| Compound | Symmetry | System | Method | Result |
|---|---|---|---|---|
| ZrGeTe | P4/nmm | - | r²SCAN | E$_{f}$ -0.89 eV/atom |
| CaCl$_{2}$ | P4$_{2}$/mnm | (101)-oriented surface, Cl termination above Ca | r2SCAN+rVV10 | calculated energy gap at the surface 5.65 eV |
| SnRb$_{2}$As$_{2}$ | Ibam | (130)-oriented surface, Rb termination above half a plane of As and As | r2SCAN+rVV10 | surface energy γ 0.30 J m-2 |
| AlYF$_{6}$ | Fm$\bar{3}$m | F self-interstitial | r2SCAN with HSE06 band edges | E$_{ZPL}$ (electron capture, initial charge 0) 6.58 eV; Franck–Condon relaxation energy on electron trapping by the 0 charge state 2.75 eV; ⟨ħω⟩ (e⁻ capture, initial q = 0) 55 meV; S (Huang–Rhys, lower bound) for e⁻ capture at q = 0 50.3; classical barrier height E$_{b}$ for radiationless electron capture at defect charge 0 1.34 eV; peak emission energy E$_{em}$ for electron capture at charge 0 (if radiative) 3.83 eV |